Q: What does r2SCAN meta-GGA give for I6 K3 O18 Sc1 in P1̄, #2?
A: The mean Bader charge (K) is 0.88 e, the mean Bader charge (Sc) is 2.19 e, the mean Bader charge (I) is 2.70 e and the mean Bader charge (O) is -1.17 e.

Task: estimate the r2SCAN meta-GGA result for Co3 P2 Sr1 in C2/m, #12.
Answer: mean Bader charge (Sr) 1.35 e, mean Bader charge (Co) 0.08 e and mean Bader charge (P) -0.80 e